{"formula": "Ba3Sc4O9", "sg": "R-3m", "case": "Zr atom occupying a Sc lattice site, 6c site (0, 0, 0.16)", "xc": "HSE06", "(+/0) charge transition level above the VBM [eV]": 4.41, "(+/0) charge transition level below the CBM [eV]": 0.55, "(0/−) charge transition level above the VBM [eV]": 4.69, "(0/−) charge transition level below the CBM [eV]": 0.26}
{"formula": "In2AsP", "sg": "I-42d", "case": "C atom occupying a P lattice site", "xc": "HSE06", "(0/−) charge transition level above the VBM [eV]": 0.03, "(0/−) charge transition level below the CBM [eV]": 0.88}
{"formula": "Ca3InP3", "sg": "Pnma", "case": "In-on-Ca antisite defect, 4c site (0.27, 0.25, 0.29)", "xc": "DD-RSH-CAM", "remark": "further charges may be stable", "(+/0) charge transition level above the VBM [eV]": 1.34, "(+/0) charge transition level below the CBM [eV]": 0.48, "(0/−) charge transition level above the VBM [eV]": 1.51, "(0/−) charge transition level below the CBM [eV]": 0.31}
{"formula": "ilmenite-type MgSiO3", "case": "Si-on-Mg antisite defect", "xc": "DD-RSH-CAM", "(2+/+) charge transition level above the VBM [eV]": 6.76, "(2+/+) charge transition level below the CBM [eV]": 3.45, "(+/0) charge transition level above the VBM [eV]": 6.88, "(+/0) charge transition level below the CBM [eV]": 3.32, "(0/−) charge transition level above the VBM [eV]": 8.46, "(0/−) charge transition level below the CBM [eV]": 1.75}
{"formula": "MgZrIrIn", "sg": "F-43m", "case": "C atom occupying an In lattice site", "xc": "r2SCAN with HSE06 band edges", "(0/−) charge transition level above the VBM [eV]": 0.03, "(0/−) charge transition level below the CBM [eV]": 1.07}
{"formula": "zinc-blende GaAs", "sg": "F-43m", "case": "As on Ga's site next to As on Ga's site", "xc": "HSE06", "remark": "the host may rearrange around As_Ga–As_Ga(0)", "(2+/0) charge transition level above the VBM [eV]": 0.71, "(2+/0) charge transition level below the CBM [eV]": 0.64}
{"formula": "BaLaAgSe2S", "sg": "Cmcm", "case": "La vacancy", "xc": "r2SCAN+rVV10 with HSE06 band edges", "remark": "further charges may be stable", "(3+/+) charge transition level above the VBM [eV]": 0.20, "(3+/+) charge transition level below the CBM [eV]": 2.11, "(+/−) charge transition level above the VBM [eV]": 0.37, "(+/−) charge transition level below the CBM [eV]": 1.94, "(2−/3−) charge transition level above the VBM [eV]": 1.26, "(2−/3−) charge transition level below the CBM [eV]": 1.05}
{"formula": "Si-I", "case": "N-In pair (N_{Si}–In_{Si})", "xc": "r²SCAN", "remark": "at or just beyond a band edge in HSE06", "(0/−) charge transition level above the VBM [eV]": 0.91}
{"formula": "Na2Li(NH2)3", "sg": "P42/m", "case": "C atom occupying a N lattice site, Wyck. 8k, x/a = 0.2, y/b = 0.72, z/c = 0.34", "xc": "HSE06", "(+/0) charge transition level above the VBM [eV]": 1.66, "(+/0) charge transition level below the CBM [eV]": 2.33, "(0/−) charge transition level above the VBM [eV]": 2.90, "(0/−) charge transition level below the CBM [eV]": 1.09}
{"formula": "AgCd2InSe4", "sg": "I-42m", "case": "F atom occupying a Se lattice site", "xc": "HSE06", "(+/0) charge transition level above the VBM [eV]": 1.18, "(+/0) charge transition level below the CBM [eV]": 0.01}
{"formula": "cation-ordered wurtzite Zn3WN4", "case": "C atom occupying a N lattice site, site multiplicity 4, Wyckoff letter b, coordinates 0.24, 0.67, 0.62", "xc": "HSE06", "(+/0) charge transition level above the VBM [eV]": 0.39, "(+/0) charge transition level below the CBM [eV]": 3.45, "(0/−) charge transition level above the VBM [eV]": 0.93, "(0/−) charge transition level below the CBM [eV]": 2.91}
{"formula": "Tl3SbS3", "sg": "R3m", "case": "interstitial H atom", "xc": "DD-RSH-CAM", "(+/−) charge transition level above the VBM [eV]": 1.51, "(+/−) charge transition level below the CBM [eV]": 0.48}